DFT results

Q: What does HSE06 on r²SCAN geometries give for a Zn atom (bonded to 5 O; to 4 O without the defect; 3.41 Å from the defect) at an O vacancy (charge +2; the missing O was bonded to 2 In and 2 Zn; nearest metals Zn at 2.2 Å, In at 2.3 Å, In at 2.4 Å, Zn at 2.5 Å and Zn at 3.4 Å) in InGaZnO4 with an amorphous structure (remark: such values missed their lab check; a learned potential made the glass)?
A: The quadrupole coupling C_Q of ⁶⁷Zn is -25.7 MHz.

Task: estimate the r²SCAN with semicore states result for a Zn atom (bonded to 5 O at 1.89 to 2.37 Å) in a-InGaZnO (In:Ga:Zn = 2:2:1) (defect-free, quenched sample 7) (remark: such values missed their lab check; a learned potential made the glass; the sign means little, as η is near 1).
Answer: quadrupole coupling C_Q of ⁶⁷Zn -26.7 MHz